P63/mmc BN(0001) on Fm-3m TiN(100) by r2SCAN+rVV10 (remark: this method missed its lab check) -> zero-frequency relative permittivity of the film in the normal direction 3.25
Pt (111) deposited on Li2O (111) by r2SCAN+rVV10 (remark: this method failed a lab check: a work of adhesion's change between two substrates) -> reversible work per unit area to separate the interface into two free surfaces 0.86 J/m², Wad (capped at 2γ_metal) 0.86 J/m², equilibrium wetting angle θeq 126 °
CoNb on amorphous HfO2 by r2SCAN with HSE06 band edges (remark: a learned potential made the glass; doubtful) -> Schottky barrier height for holes 4.065 eV
A15 Nb3Au (100) on orthorhombic Y3TaO7 (010) by r2SCAN+rVV10 with HSE06 band edges (remark: this method failed a lab check: a barrier's change between two metals on one substrate) -> Schottky barrier height for electrons 0.88 eV, Schottky barrier height for holes 4.18 eV
B1 LaBi (100)/tetragonal NbPd3 (101) junction by r2SCAN+rVV10 -> work per unit area to separate the interface into two free surfaces 2.23 J/m², minimum interfacial distance 2.71 Å, CPD -0.74 eV
Cm ScAl3N4(010) on P63mc MoN(11-20) by r2SCAN+rVV10 (remark: this method missed its lab check) -> zero-frequency relative permittivity of the film in the normal direction 9.17
Au (111) deposited on ZnGa2O4 (001) by r2SCAN+rVV10 with HSE06 band edges -> Schottky barrier height for electrons 1.91 eV
β-BiF3 (101)/hexagonal SrIn2P2 (0001) junction by r2SCAN+rVV10 -> work per unit area to separate the interface into two free surfaces 0.92 J/m², minimum interfacial distance 2.10 Å, interface dipole Δ 0.48 eV